Simulation summary

Task: estimate the WC result for ZrTa3Nb4 [P4/mmm].
Answer: N(E) within ~0.2 eV of E<sub>F</sub> 1.586 states/eV per atom

Q: What does HSE06 give for CaMoB<sub>4</sub> [No. 191]?
A: The N(E) within ~0.2 eV of E<sub>F</sub> is 0.182 states/eV per atom, the polycrystalline shear modulus in the Voigt-Reuss-Hill approximation is 203.2 GPa, the aggregate Young's modulus Y (VRH) is 458.5 GPa, the elastic stiffness coefficient c<sub>11</sub> is 541.3 GPa, the elastic stiffness coefficient c<sub>12</sub> is 40.90 GPa and the elastic stiffness coefficient c<sub>13</sub> is 79.38 GPa.

Q: What does PBEsol give for BaCaNb<sub>2</sub>O<sub>6</sub> [No. 225] (at 7.5 GPa)?
A: The N(E) within ~0.2 eV of E<sub>F</sub> is 0.225 states/eV per atom.

Task: estimate the PBEsol result for Sr<sub>2</sub>RuCuSi<sub>2</sub> [No. 115].
Answer: N(E) within ~0.2 eV of E<sub>F</sub> 0.549 states/eV per atom, polycrystalline shear modulus in the Voigt-Reuss-Hill approximation 24.47 GPa, aggregate Young's modulus Y (VRH) 57.71 GPa, elastic stiffness coefficient c<sub>11</sub> 85.26 GPa, elastic stiffness coefficient c<sub>12</sub> 9.43 GPa and elastic stiffness coefficient c<sub>13</sub> 21.66 GPa

Q: What does LDA give for Ga<sub>4</sub>AlP<sub>2</sub>Sb<sub>3</sub> [No. 160]?
A: The N(E) within ~0.2 eV of E<sub>F</sub> is 0.028 states/eV per atom.

Task: estimate the AM05 result for Cs<sub>2</sub>NaCdF<sub>6</sub> [No. 225].
Answer: N(E) within ~0.2 eV of E<sub>F</sub> 0.894 states/eV per atom

Task: estimate the PBEsol result for ScZr<sub>2</sub>Si [No. 119] (on the lattice of ScZr2Al).
Answer: N(E) within ~0.2 eV of E<sub>F</sub> 1.084 states/eV per atom, average Fermi velocity 2.651 10⁵ m/s, intraband plasma frequency ω<sub>p</sub> (isotropic average) 3.351 eV, ab-plane unscreened plasma frequency 3.636 eV, c-axis Drude plasma frequency 2.689 eV and directionally averaged resistivity–mean free path product 13.22 10⁻¹⁶ Ω m²

Q: What does MS-B86bl give for PdSn2 [Fm-3m]?
A: The N(E) within ~0.2 eV of E<sub>F</sub> is 0.372 states/eV per atom and the average Fermi velocity is 9.813 10⁵ m/s.

Task: estimate the TPSS result for Pt<sub>5</sub>Au [No. 123] (at 5 GPa).
Answer: N(E) within ~0.2 eV of E<sub>F</sub> 1.466 states/eV per atom

Q: What does MS-PBEl give for Te [No. 221] (at 1.5 GPa)?
A: The N(E) within ~0.2 eV of E<sub>F</sub> is 0.533 states/eV per atom, the average Fermi velocity is 16.41 10⁵ m/s, the intraband plasma frequency ω<sub>p</sub> (isotropic average) is 11.15 eV and the directionally averaged resistivity–mean free path product is 6.506 10⁻¹⁶ Ω m².

Q: What does PBEsol give for La<sub>2</sub>PdZnAs<sub>2</sub>O<sub>2</sub> [No. 115]?
A: The N(E) within ~0.2 eV of E<sub>F</sub> is 0.440 states/eV per atom.

Q: What does MS0 give for LiMoOsAl [F-43m] (+1.2% biaxial strain in the (001) plane)?
A: The N(E) within ~0.2 eV of E<sub>F</sub> is 0.105 states/eV per atom, the elastic strain energy is 3.442 meV per atom and the average in-plane normal stress (+ tensile, − compressive) is 3.331 GPa.